Simulation summary

θ-Al2O3 [C2/m], Si on Al's site next to Si on Al's site, charge -1, spin 1/2, on the Al site with 4 O at a mean 1.77 Å and the Al site with 6 O at a mean 1.93 Å, about Cs symmetry, nucleus: Al with 6 O at 1.84 to 1.98 Å, 3.23 Å from the atom with the most spin, mean of 2 alike
functional: r²SCAN on HSE06 geometries
remark: this charge is never the stable one; the isotropic part lacks core polarization
isotropic ²⁷Al HFCC: 43.9 MHz
b(²⁷Al) = (A_∥ − A_iso)/2: 2.68 MHz

wurtzite AlN [P6₃mc, No. 186], Sc_Al–Y_Al center, charge -1, spin 1/2, about C1 symmetry, nucleus: Al with 4 N at 1.86 to 1.93 Å, 3.04 Å from the atom with the most spin
functional: DD-PBE0 on HSE06 geometries
remark: the isotropic part lacks core polarization
isotropic ²⁷Al HFCC: 10.6 MHz
b(²⁷Al) = (A_∥ − A_iso)/2: 7.06 MHz